{"formula": "low quartz (silicon dioxide)", "case": "pair made of a carbon dopant on an oxygen site and a germanium dopant on a silicon site (C(O)–Ge(Si)), charge-state-specific ground-state geometry", "xc": "DD-r2SCAN", "remark": "the supercell may bias an open shell's anisotropy; not checked against measurements", "sensitivity of the defect formation energy to biaxial tensile strain in the (001) plane, charge state -1, electron chemical potential at the VBM [meV/%]": -63, "strain derivative of the defect formation energy for uniaxial stress along [100] (tensile strain positive), charge state -1, EF at the VBM, minimum over defect orientations [meV/%]": -50, "strain coefficient of the formation energy (tension positive) for uniaxial loading along [100] with free lateral relaxation, most positive over orientations, charge -1, Fermi level at EV [meV/%]": -15}
{"formula": "rutile GeO2", "sg": "P42/mnm", "case": "Ga on Ge's site next to Si on Ge's site, in its lowest form at each charge", "xc": "DD-r2SCAN", "remark": "the supercell may bias an open shell's anisotropy; not checked against measurements", "sensitivity of the defect formation energy to biaxial tensile strain in the (001) plane, charge state +1, electron chemical potential at the VBM [meV/%]": -33, "strain derivative of the defect formation energy under uniaxial tension along [100], charge state +1, Fermi level at the VBM [meV/%]": -9}
{"formula": "baddeleyite (zirconium dioxide)", "case": "pair made of a calcium dopant on a zirconium site and a chlorine dopant on an oxygen site (Ca(Zr)–Cl(O)), charge-state-specific ground-state geometry", "xc": "HSE06 hybrid DFT", "remark": "the supercell may bias an open shell's anisotropy; unreliable, as a carrier is only weakly bound; not checked against measurements", "sensitivity of the defect formation energy to biaxial tensile strain in the (001) plane, charge state -2, electron chemical potential at the VBM [meV/%]": -467, "strain derivative of the defect formation energy under uniaxial tension along [100], charge state -2, Fermi level at the VBM [meV/%]": -136}
{"formula": "magnesia", "case": "pair made of a nitrogen dopant on an oxygen site and a sodium dopant on a magnesium site (N(O)–Na(Mg)), charge-state-specific ground-state geometry", "xc": "r2SCAN meta-GGA", "remark": "the supercell may bias an open shell's anisotropy; not checked against measurements", "lower bound over defect orientations of the formation energy change per unit tensile biaxial strain in the (001) plane, charge +3, Fermi level at VBM [meV/%]": -414, "largest (most positive) strain derivative of the formation energy among defect orientations, (001) biaxial tension, charge state +3, Fermi level at the valence band maximum [meV/%]": -303, "strain derivative of the defect formation energy for uniaxial stress along [110] (tensile strain positive), charge state +3, EF at the VBM, minimum over defect orientations [meV/%]": -238, "strain coefficient of the formation energy (tension positive) for uniaxial loading along [110] with free lateral relaxation, most positive over orientations, charge +3, Fermi level at EV [meV/%]": -109}
{"formula": "alpha-Al2O3", "sg": "R-3c", "case": "Ca on Al's site next to Zr on Al's site, in its lowest form at each charge", "xc": "r2SCAN meta-GGA", "remark": "the supercell may bias an open shell's anisotropy; not checked against measurements", "sensitivity of the defect formation energy to biaxial tensile strain in the (001) plane, charge state +1, electron chemical potential at the VBM [meV/%]": -591, "strain derivative of the defect formation energy for uniaxial stress along [100] (tensile strain positive), charge state +1, EF at the VBM, minimum over defect orientations [meV/%]": -233, "strain coefficient of the formation energy (tension positive) for uniaxial loading along [100] with free lateral relaxation, most positive over orientations, charge +1, Fermi level at EV [meV/%]": -192}
{"formula": "rutile stannic oxide", "case": "pair made of an aluminum dopant on a tin site and a niobium dopant on a tin site (Al(Sn)–Nb(Sn)), charge-state-specific ground-state geometry", "xc": "HSEsol", "remark": "the supercell may bias an open shell's anisotropy; not checked against measurements", "sensitivity of the defect formation energy to biaxial tensile strain in the (001) plane, charge state +1, electron chemical potential at the VBM [meV/%]": 95, "strain derivative of the defect formation energy under uniaxial tension along [100], charge state +1, Fermi level at the VBM [meV/%]": 19}
{"formula": "m-hafnia", "case": "pair made of a nitrogen dopant on an oxygen site and a scandium dopant on a hafnium site (N(O)–Sc(Hf)), charge-state-specific ground-state geometry", "xc": "HSE06 hybrid DFT", "remark": "the supercell may bias an open shell's anisotropy; not checked against measurements", "sensitivity of the defect formation energy to biaxial tensile strain in the (001) plane, charge state +1, electron chemical potential at the VBM [meV/%]": -26, "strain derivative of the defect formation energy under uniaxial tension along [100], charge state +1, Fermi level at the VBM [meV/%]": -21}
{"formula": "monoclinic gallium(III) oxide", "case": "pair made of an aluminum dopant on a gallium site and a magnesium dopant on a gallium site (Al(Ga)–Mg(Ga)), charge-state-specific ground-state geometry", "xc": "HSE06 hybrid DFT", "remark": "the supercell may bias an open shell's anisotropy; not checked against measurements", "sensitivity of the defect formation energy to biaxial tensile strain in the (001) plane, charge state +1, electron chemical potential at the VBM [meV/%]": -17, "strain derivative of the defect formation energy under uniaxial tension along [100], charge state +1, Fermi level at the VBM [meV/%]": 4}